First-principles data

[r2SCAN shifted to the HSE06 gap + spin-orbit coupling] orthorhombic Bi3 I2 O4 Rb1 [#38]: refractive index at 589 nm (along a) = 2.77, refractive index at 589 nm (along b) = 2.78, refractive index at 589 nm (along c) = 2.40
[r2SCAN] tetragonal Cu4 Ga3 Sn1 Sr2 [#115]: calculated band gap with spin-orbit coupling = 0.00 eV
[r2SCAN+U] CaNi2(P2O7)2 [P1]: largest spin moment within a sphere = 1.80 μB
[r2SCAN+U] monoclinic Cl2 Cr3 F6 K2 [#14]: electron mass (along c) = 1.8 m_e, electron mass (along b) = 45 m_e